Within rev-vdW-DF2, PbC2O4 (P-1, no. 2) is found to have a direction-averaged hole mass m_h (harmonic mean) of 1.473 mₑ. SnPbGe2Se4 (Pm, no. 6) was studied in rVV10, where its direction-averaged hole mass m_h (harmonic mean) equals 0.347 mₑ, its G_VRH equals 13.60 GPa, its VRH Young's modulus equals 35.18 GPa, its highest Gamma-point phonon wavenumber of the calculated cell equals 188.9 cm^-1 and its ν_VRH equals 0.293. Tl2ZnI3Cl (P21, no. 4) was studied in AM05, where its direction-averaged hole mass m_h (harmonic mean) equals 0.756 mₑ, its G_VRH equals 3.39 GPa, its VRH Young's modulus equals 9.31 GPa, its highest Gamma-point phonon wavenumber of the calculated cell equals 290.5 cm^-1, its ν_VRH equals 0.373 and its longitudinal sound velocity v_l (polycrystalline) equals 1.683 km/s. Within DFT-r2SCAN, Zr4S5O3 (Pm, no. 6) is found to have a direction-averaged hole mass m_h (harmonic mean) of 0.687 mₑ. 1T-HfS2 (P-3m1, no. 164) was studied in PBE+D3(BJ), where its direction-averaged hole mass m_h (harmonic mean) equals 0.665 mₑ. Within DFT-PBE, CdHgZnS3 (P3m1, no. 156) is found to have a direction-averaged hole mass m_h (harmonic mean) of 0.211 mₑ. Within SCAN, SnGeS2Se2 (Pm) (remark: doubtful) is found to have a direction-averaged hole mass m_h (harmonic mean) of 0.555 mₑ. MgCdZn2O4 (Pm, no. 6) was studied in DFT-r2SCAN, where its direction-averaged hole mass m_h (harmonic mean) equals 0.704 mₑ. Within DFT (LDA), Al4As3P (P-43m, no. 215) is found to have a direction-averaged hole mass m_h (harmonic mean) of 0.246 mₑ. Within DFT (LDA), Sc3In2N5 (Immm) is found to have a direction-averaged hole mass m_h (harmonic mean) of 0.437 mₑ. In2GaAl3SbAs5 (Cm, no. 8) was studied in mBJ, where its direction-averaged hole mass m_h (harmonic mean) equals 0.216 mₑ. Within DFT-r2SCAN, BaCaMoWO8 (I-4, no. 82) (remark: doubtful) is found to have a direction-averaged hole mass m_h (harmonic mean) of 2.551 mₑ. Ga2Al3InP4As2 (Cm, no. 8) was studied in PBE+D3(BJ), where its direction-averaged hole mass m_h (harmonic mean) equals 0.237 mₑ. A 2D sheet of Hf3SSe5 (R3, no. 146) (2 ML) was studied in r²SCAN+D3(BJ), where its direction-averaged hole mass m_h (harmonic mean) equals 0.213 mₑ. Within DFT-r2SCAN, Cd4ZnS3Se2 (Cm, no. 8) is found to have a direction-averaged hole mass m_h (harmonic mean) of 0.358 mₑ. Within rev-vdW-DF2, ZrSi2N4 (P21/m, no. 11) (remark: doubtful) is found to have a direction-averaged hole mass m_h (harmonic mean) of 1.508 mₑ. SnGePCl (Pmn21, no. 31) was studied in rev-vdW-DF2, where its direction-averaged hole mass m_h (harmonic mean) equals 0.461 mₑ. A 2D sheet of GeSb2SeTe3 (R3m, no. 160) (1L nanosheet) was studied in rev-vdW-DF2, where its direction-averaged hole mass m_h (harmonic mean) equals 1.039 mₑ. Cd2Ag2AsPO8 (Amm2) was studied in RPBE, where its direction-averaged hole mass m_h (harmonic mean) equals 1.986 mₑ. hexagonal LiO (P63/mmc, no. 194) was studied in DFT-PBE, where its direction-averaged hole mass m_h (harmonic mean) equals 3.065 mₑ. Within r²SCAN+D4, Bi3SbS2Te4 (Cm, no. 8) is found to have a direction-averaged hole mass m_h (harmonic mean) of 0.192 mₑ. Within DFT-PBE, HfSn2GeO8 (Immm, no. 71) is found to have a direction-averaged hole mass m_h (harmonic mean) of 1.611 mₑ. Within DFT (LDA), a 2D sheet of Al5GaSe3S3 (remark: doubtful) is found to have a direction-averaged hole mass m_h (harmonic mean) of 2.895 mₑ. BaSrHf2O6 (Cmmm) was studied in DFT-r2SCAN, where its direction-averaged hole mass m_h (harmonic mean) equals 1.556 mₑ, its G_VRH equals 103.8 GPa, its VRH Young's modulus equals 257.4 GPa, its highest Gamma-point phonon wavenumber of the calculated cell equals 801.4 cm^-1, its ν_VRH equals 0.240 and its longitudinal sound velocity v_l (polycrystalline) equals 6.191 km/s. Within PBEsol+D3, Cd6SeS5 (P31m, no. 157) is found to have a direction-averaged hole mass m_h (harmonic mean) of 0.325 mₑ and a formation energy referenced to the P63mc phases of CdSe and CdS of 1.037 meV per atom. InGaSe2 (R3m, no. 160) was studied in PBE+D3(BJ), where its direction-averaged hole mass m_h (harmonic mean) equals 0.121 mₑ. MgCdHgZnTe4 (I-4) was studied in DFT (LDA), where its direction-averaged hole mass m_h (harmonic mean) equals 0.163 mₑ, its highest Gamma-point phonon wavenumber of the calculated cell equals 262.1 cm^-1, its formation energy referenced to the I-4 phases of MgCd2ZnTe4 and MgHg2ZnTe4 equals 0.422 meV per atom, its G_VRH equals 16.55 GPa, its VRH Young's modulus equals 44.41 GPa and its elastic stiffness c11 equals 59.95 GPa. Within PBE+D3(BJ), a 2D sheet of Ge2CO2 (I-4m2, no. 119) (5 ML) (remark: doubtful) is found to have a direction-averaged hole mass m_h (harmonic mean) of 0.515 mₑ. Within revPBE, a 2D sheet of Bi2AsSbSe3Te3 (remark: doubtful) is found to have a direction-averaged hole mass m_h (harmonic mean) of 0.598 mₑ. Within DFT-PBE, CsLiAu2S2 (C2/m, no. 12) is found to have a direction-averaged hole mass m_h (harmonic mean) of 1.087 mₑ. Within DFT-r2SCAN, NbSeSBr2 (C2/m, no. 12) is found to have a direction-averaged hole mass m_h (harmonic mean) of 1.819 mₑ. HgZn4Se4Te (Imm2, no. 44) was studied in AM05, where its direction-averaged hole mass m_h (harmonic mean) equals 0.152 mₑ.